Simulation summary

DFT-PBE predicts that InTaS2 in P-6m2 has a basal-plane resistivity scaling figure of merit (ρ_0λ) of 18.15 10⁻¹⁶ Ω m² and a ρλ along the c-axis of 33.96 10⁻¹⁶ Ω m².
rigid-ion Morse (force field) gives ZnMg3O4 in C2/m (biaxially strained by +0.5% in the (001) plane) an elastic strain energy of 0.488 meV/atom and an average in-plane stress (tensile positive) of 1.652 GPa.
PET-OMat-S (machine-learned potential) predicts that Rh4ScY3 in Im-3m has a mean atomic volume of 19.4 A^3/atom.
HSE06@PBE gives KO3Br in R3m a calculated E_gap of 5.25 eV.
SevenNet-l3i5 (machine-learned potential) gives Ta2Cu in P4/mmm (remark: doubtful: it relaxed to a cell whose proportions differ from the given one's by over 8%) an elastic stiffness coefficient c44 of 46.25 GPa, a Poisson's ratio (Hill) of 0.404, a polycrystalline longitudinal sound velocity of 4.240 km/s, an isotropic aggregate V_S of 1.699 km/s and a Debye temperature from elastic constants of 217.4 K.
DFT-PBE gives In2Co9Er in P63/mmc (remark: 4f levels left out) a calculated k-mesh bandgap (can be wider than the actual bandgap, values under 0.1 eV given as 0) of 0.00 eV.
DFT (LDA) gives WTa3C4 in C2/c (+1.6% uniaxial strain parallel to [100]) a longest Ta–neighbour distance in the first coordination sphere of 2.234 Å and a mean lateral strain ε_lat of -0.388 %.
DFT-r2SCAN predicts that SnSr2S4 in Ama2 (-2% uniaxial strain parallel to [100]) has an electron effective mass m* of 0.48 m_e.
DFT (LDA) predicts that NbTiGe2 in Amm2 (+1.5% biaxial strain parallel to (100), zero out-of-plane strain) has an electronic DOS g(E_F) of 0.531 states/eV per atom and an average Fermi velocity of 4.981 10⁵ m/s.
PBE+D4 predicts that LiCs2SbI6 in Fm-3m (remark: doubtful) has a direction-averaged hole mass m_h (harmonic mean) of 0.972 m_e.
PBE+D3(BJ) predicts that SnGe5N8 in R-3m has an electron effective mass m* of 0.18 m_e.
PET-OMat-S (machine-learned potential) gives Nb3TaAs2P2 in Cm a Voigt–Reuss–Hill shear modulus of 97.53 GPa and an E_Hill of 247.0 GPa.